First-principles data

Calculations on Au substituting for Pb (site 2 of 2) in Pb2ZrTiO6 [R3m] (1 in 8) with DD-r2SCANH yield a theoretical E_LUMO − E_HOMO of 2.034 eV, a net magnetic moment of the simulation cell (spin only) of 1 Bohr magnetons and a largest atomic spin magnetic moment of 0.419 Bohr magnetons.